As1 Ca1 Mg1 P1 Sr1 (Cmc2_1, no. 36), temp. 600 K / r2SCAN+rVV10 / cutoff frequency for 50% of the phonon heat transport in 100 nm grains 59 1/cm / cutoff frequency for 90% of the phonon heat transport in 100 nm grains 171 1/cm
Si5 V6 (Ibam, no. 72) / r²SCAN / V root mean square displacement (1D RMSD) at 0 K 0.039 angstrom / Si root mean square displacement (1D RMSD) at 0 K 0.045 angstrom
CdI2-type vanadium(II) iodide / r2SCAN+U+rVV10 (remark: without LO-TO splitting) / highest Γ-point phonon frequency 216 1/cm
Cu2 Hg1 S1 Sn1 Te3 (Cm, no. 8) / r2SCAN+rVV10 / DOS at EF with SOC 0.015 per eV per atom
Bi3 F1 O4 (R-3m, no. 166), n-type carriers / HSE06 + SOC / S at carrier concentration 1e+18 cm⁻³ and T = 600 K -725 μV K⁻¹ / S at carrier concentration 1e+19 cm⁻³ and T = 600 K -527 μV K⁻¹ / S at carrier concentration 1e+20 cm⁻³ and T = 600 K -330 μV K⁻¹ / S at carrier concentration 1e+21 cm⁻³ and T = 600 K -142 μV K⁻¹
pyroxene CaNiGe2O6 / r2SCAN+U and HSE06 / frequency of the most intense IR-active phonon 764 1/cm / integrated IR intensity (strongest peak) 958 km/mol / total infrared intensity 5769 km/mol / highest polar LO phonon frequency 877 1/cm
Ag2Al2TeS3 (C2) / r²SCAN / vibrational contribution to the free energy at 50 K 37 meV per atom / vibrational contribution to the free energy at 100 K 31 meV per atom / vibrational contribution to the free energy at 200 K 11 meV per atom / vibrational contribution to the free energy at 298 K -20 meV per atom / vibrational contribution to the free energy at 600 K -156 meV per atom / vibrational contribution to the free energy at 1000 K -394 meV per atom
D019 WIr3 (P63/mmc) / r²SCAN / average on-site force constant of W 272 N/m / average on-site force constant of Ir 279 N/m